1. interface of β-(AlxGa1−x)2O3 (x = 0.75) with β-AlGaO3 on β-AlGaO3(001): a dielectric-dependent hybrid with spin–orbit coupling electron barrier from the first layer into the second -0.380 eV, calculated first layer's gap 6.909 eV, calculated second layer's gap 6.349 eV
2. In0.25Al0.3125Ga0.4375N/In0.0625Al0.625Ga0.3125N on ZnO(0001): HSE06 with spin–orbit coupling electron barrier from the first layer into the second 0.796 eV, calculated first layer's gap 2.881 eV, calculated second layer's gap 3.950 eV
3. interface of InxAl1−xAs (x = 0.875) with GaAs1−xSbx (x = 0.8125) on InAs(001): HSE06 with spin–orbit coupling electron barrier from the first layer into the second 0.496 eV, hole barrier from the first layer into the second -0.561 eV, calculated first layer's gap 0.487 eV, calculated second layer's gap 0.422 eV
4. interface of InAs1−xPx (x = 0.875) with InxGa1−xP (x = 0.9375) on InP(001): HSE06 with spin–orbit coupling electron barrier from the first layer into the second 0.060 eV, hole barrier from the first layer into the second 0.071 eV, calculated first layer's gap 1.234 eV, calculated second layer's gap 1.365 eV
5. Zn0.1875Cd0.8125Te/Cd0.0625Mg0.9375Te on MgTe(001): HSE06 with spin–orbit coupling electron barrier from the first layer into the second 0.842 eV, hole barrier from the first layer into the second 0.650 eV, calculated first layer's gap 1.343 eV, calculated second layer's gap 2.835 eV
6. interface of KTaO3 with KTaxSb1−xO3 (x = 0.75) on KTaO3(001): a dielectric-dependent hybrid with spin–orbit coupling (remark: this method failed a lab check: barrier for electrons) electron barrier from the first layer into the second 0.199 eV
7. interface of InAs1−xPx (x = 0.4375) with InAs1−xPx (x = 0.6875) on InP(110): HSE06 with spin–orbit coupling electron barrier from the first layer into the second 0.094 eV, hole barrier from the first layer into the second 0.158 eV, calculated first layer's gap 0.791 eV, calculated second layer's gap 1.043 eV
8. interface of AlAs1−xPx (x = 0.375) with InxGa1−xP (x = 0.3125) on GaAs(110): HSE06 with spin–orbit coupling electron barrier from the first layer into the second 0.198 eV, hole barrier from the first layer into the second -0.260 eV, calculated first layer's gap 1.986 eV, calculated second layer's gap 1.924 eV
9. interface of AlAs with InP on AlP0.625Sb0.375(110): HSE06 with spin–orbit coupling electron barrier from the first layer into the second -0.296 eV, hole barrier from the first layer into the second -0.238 eV, calculated first layer's gap 1.950 eV, calculated second layer's gap 1.416 eV
10. interface of Hg0.3125Zn0.6875S0.1875Se0.8125 with Hg0.0625Mg0.9375S0.5625Te0.4375 on InP(001): HSE06 with spin–orbit coupling electron barrier from the first layer into the second 1.297 eV, hole barrier from the first layer into the second -0.021 eV, calculated first layer's gap 1.276 eV, calculated second layer's gap 2.552 eV
11. In0.5625Al0.4375As0.9375P0.0625/InP on InP(110): HSE06 with spin–orbit coupling electron barrier from the first layer into the second -0.161 eV, hole barrier from the first layer into the second 0.207 eV, calculated first layer's gap 1.338 eV, calculated second layer's gap 1.384 eV
12. interface of Zn0.1875Cd0.8125Se0.75Te0.25 with MgS0.125Se0.4375Te0.4375 on Zn0.6875Mg0.3125Te(001): HSE06 with spin–orbit coupling electron barrier from the first layer into the second 1.185 eV, hole barrier from the first layer into the second 0.450 eV, calculated first layer's gap 1.227 eV, calculated second layer's gap 2.862 eV